[DD-r2SCANH with spin-orbit coupling] dipotassium ditungstate (K₂W₂O₇) [P2₁/c, No. 14]: smallest vertical gap relative to the band gap E_g, both from DD-r2SCANH = 0.63 eV
[DD-r2SCANH with spin-orbit coupling] BaPbB₂O₆ [R3̄, No. 148]: smallest vertical gap relative to the band gap E_g, both from DD-r2SCANH = 0.57 eV
[DD-r2SCANH with spin-orbit coupling] Zn₂TaN₃ (zinc tantalum nitride) [Cmc2₁, No. 36]: smallest vertical gap relative to the band gap E_g, both from DD-r2SCANH = 0.06 eV
[DD-r2SCANH with spin-orbit coupling] ordered ZnTe₀.₂₅Se₀.₇₅ [R3m, No. 160]: smallest vertical gap relative to the band gap E_g, both from DD-r2SCANH = 0.00 eV
[DD-r2SCANH with spin-orbit coupling] orthorhombic calcium hafnium oxide [Pnma, No. 62]: smallest vertical gap relative to the band gap E_g, both from DD-r2SCANH = 0.00 eV
[DD-r2SCANH with spin-orbit coupling] Rb₂Ag₂HfS₄ (rubidium silver hafnium sulfide) [C222, No. 21]: smallest vertical gap relative to the band gap E_g, both from DD-r2SCANH = 0.52 eV
[DD-r2SCANH] BeMgSi₂N₄ [I4̄, No. 82]: smallest vertical gap relative to the band gap E_g, both from DD-r2SCANH = 0.23 eV
[DD-r2SCANH with spin-orbit coupling] SbSe₂ [C2/m, No. 12]: smallest vertical gap relative to the band gap E_g, both from DD-r2SCANH = 0.08 eV